Calculated properties

Within DFT-r2SCAN, rhombohedral Na2TaNbO6 (space group R3) (ε_biax = +2% in the (0001) plane) (remark: doubtful) is found to have a conduction-band effective mass of 0.73 m0.
Within DFT-PBEsol, zinc-blende aluminum monophosphide (space group F-43m) (strained +1.5% in shear between [110] and [001]) (remark: doubtful) is found to have a conduction-band effective mass of 0.32 m0.
Within DFT-PBE, trigonal ordered Mg0.5Zn0.5Se (space group P3m1) is found to have a conduction-band effective mass of 0.13 m0.
rhombohedral ordered MgS0.6Se0.4 (space group R3m) was studied in DFT-PBEsol, where its conduction-band effective mass equals 0.23 m0.